First-principles data

Compound  Symmetry  expt.  Method  Result
Ti₈Ga₄N  P6₃/mmc  -  DFT (r2SCAN)  crystal density 5.48 g cm⁻³; ΔE vs. competing phases 232 meV per atom; cohesive energy (E_coh) 4.66 eV atom⁻¹; N(EF) 0.69 per eV per atom
V₂W₂Ru  I4/mmm  -  DFT (r2SCAN)  crystal density 13.21 g cm⁻³; ΔE vs. competing phases 34 meV per atom; cohesive energy (E_coh) 6.51 eV atom⁻¹; N(EF) 0.66 per eV per atom
Cu₂Mg₁₁S₁₂  P-3m1  -  DFT (r2SCAN)  crystal density 3.00 g cm⁻³; ΔE vs. competing phases 40 meV per atom; cohesive energy (E_coh) 3.94 eV atom⁻¹
double perovskite NaCa₂IO₆  -  -  DFT (r2SCAN)  crystal density 4.27 g cm⁻³; ΔE vs. competing phases -36 meV per atom; cohesive energy (E_coh) 4.34 eV atom⁻¹
TiTa2GeC2  P63/mmc  -  DFT (r2SCAN)  crystal density 10.97 g cm⁻³; ΔE vs. competing phases 28 meV per atom; cohesive energy (E_coh) 7.32 eV atom⁻¹; N(EF) 0.31 per eV per atom
CoNiSi₄  R-3m  -  DFT (r2SCAN)  crystal density 5.03 g cm⁻³; ΔE vs. competing phases -25 meV per atom; cohesive energy (E_coh) 5.10 eV atom⁻¹; N(EF) 0.17 per eV per atom
Li₂HfO₃  C2/c  Li2HfO3 (Cc): density 6.54 g/cm³ (directly measured, not X-ray density)  DFT (r2SCAN)  crystal density 6.69 g cm⁻³; ΔE vs. competing phases -23 meV per atom; cohesive energy (E_coh) 6.01 eV atom⁻¹
ThAl  Cmcm  density 8.111 g/cm³ (X-ray density)  DFT (r2SCAN)  crystal density 7.96 g cm⁻³; ΔE vs. competing phases 17 meV per atom; cohesive energy (E_coh) 5.13 eV atom⁻¹; N(EF) 0.83 per eV per atom
PbGa4O8  C2/m  -  r2SCAN+rVV10  crystal density 6.64 g cm⁻³; ΔE vs. competing phases 35 meV per atom; cohesive energy (E_coh) 4.78 eV atom⁻¹
Ca₂Bi₂O₇  Imma  -  DFT (r2SCAN)  crystal density 6.52 g cm⁻³; ΔE vs. competing phases -19 meV per atom; cohesive energy (E_coh) 4.46 eV atom⁻¹
Nb₆AuIn  Pm-3  -  DFT (r2SCAN)  crystal density 9.93 g cm⁻³; ΔE vs. competing phases 34 meV per atom; cohesive energy (E_coh) 5.63 eV atom⁻¹; N(EF) 1.50 per eV per atom
YSc2Hf6Al3  P4/mmm  -  DFT (r2SCAN)  crystal density 8.77 g cm⁻³; ΔE vs. competing phases 105 meV per atom; cohesive energy (E_coh) 5.26 eV atom⁻¹; N(EF) 0.57 per eV per atom
PrHS  P6₃/mmc  -  DFT (r2SCAN)  crystal density 5.51 g cm⁻³; ΔE vs. competing phases -96 meV per atom
PtAlSbO₆  P4₂nm  -  DFT (r2SCAN)  crystal density 7.77 g cm⁻³; ΔE vs. competing phases -13 meV per atom; cohesive energy (E_coh) 4.97 eV atom⁻¹
Ta3N  C2/m  -  DFT (r2SCAN)  crystal density 15.65 g cm⁻³; cohesive energy (E_coh) 7.90 eV atom⁻¹; N(EF) 0.403 per eV per atom
DyNi2Si  Pnma  -  DFT (r2SCAN)  crystal density 8.57 g cm⁻³; ΔE vs. competing phases -10 meV per atom; N(EF) 0.44 per eV per atom
Tl2Cu2ZrTiTe6  C2/m  -  DFT (r2SCAN)  crystal density 7.11 g cm⁻³; ΔE vs. competing phases 17 meV per atom; cohesive energy (E_coh) 3.60 eV atom⁻¹; N(EF) 0.05 per eV per atom
Zn2MnO3  Pmc21  -  DFT (r2SCAN)  crystal density 5.30 g cm⁻³; ΔE vs. competing phases 17 meV per atom; cohesive energy (E_coh) 4.16 eV atom⁻¹
Nb₂CuSi₂  Immm  -  DFT (r2SCAN)  crystal density 7.00 g cm⁻³; ΔE vs. competing phases 24 meV per atom; cohesive energy (E_coh) 5.77 eV atom⁻¹; N(EF) 0.42 per eV per atom
ScHTe  P6₃/mmc  -  DFT (r2SCAN)  crystal density 5.70 g cm⁻³; ΔE vs. competing phases 60 meV per atom; cohesive energy (E_coh) 3.89 eV atom⁻¹
BaLaFe₂O₅  P4/mmm  -  DFT (r2SCAN)  crystal density 6.44 g cm⁻³; ΔE vs. competing phases 19 meV per atom; cohesive energy (E_coh) 5.82 eV atom⁻¹
Ti₅Ga₂N  I4/mmm  -  DFT (r2SCAN)  crystal density 5.61 g cm⁻³; ΔE vs. competing phases 128 meV per atom; cohesive energy (E_coh) 5.02 eV atom⁻¹; N(EF) 0.47 per eV per atom
CuSn₂As₃  Cc  -  r2SCAN+rVV10  crystal density 5.77 g cm⁻³; ΔE vs. competing phases -27 meV per atom; cohesive energy (E_coh) 3.47 eV atom⁻¹; N(EF) 0.01 per eV per atom
Nb3MoB8  P6/mmm  -  DFT (r2SCAN)  crystal density 7.01 g cm⁻³; ΔE vs. competing phases 62 meV per atom; cohesive energy (E_coh) 6.84 eV atom⁻¹; N(EF) 0.39 per eV per atom
Ba₂BeSi₂O₇  P-42₁m  -  DFT (r2SCAN)  crystal density 4.50 g cm⁻³; cohesive energy (E_coh) 6.24 eV atom⁻¹
CdGeN₂  Pna2₁  -  DFT (r2SCAN)  crystal density 6.74 g cm⁻³; cohesive energy (E_coh) 3.74 eV atom⁻¹
NaSi₂N₃  P3₁  -  DFT (r2SCAN)  crystal density 3.20 g cm⁻³; ΔE vs. competing phases 36 meV per atom; cohesive energy (E_coh) 5.31 eV atom⁻¹
V₃N₂  R-3c  -  r2SCAN+rVV10  crystal density 6.22 g cm⁻³; ΔE vs. competing phases 50 meV per atom; cohesive energy (E_coh) 6.09 eV atom⁻¹; N(EF) 0.69 per eV per atom
Al₂Si₃C₄O  Cmc2₁  -  r2SCAN+rVV10  crystal density 3.17 g cm⁻³; ΔE vs. competing phases 56 meV per atom; cohesive energy (E_coh) 6.31 eV atom⁻¹
SrAlGeN₃  P2₁  -  DFT (r2SCAN)  crystal density 4.81 g cm⁻³; ΔE vs. competing phases 0 meV per atom; cohesive energy (E_coh) 4.96 eV atom⁻¹
Zr₃ReOsSi₂  I4₁md  -  DFT (r2SCAN)  crystal density 9.80 g cm⁻³; ΔE vs. competing phases 344 meV per atom; cohesive energy (E_coh) 6.49 eV atom⁻¹; N(EF) 0.45 per eV per atom
Zn₄BeSi₂O₈(O₂)  P2₁  -  DFT (r2SCAN)  crystal density 4.20 g cm⁻³; ΔE vs. competing phases 133 meV per atom; cohesive energy (E_coh) 4.87 eV atom⁻¹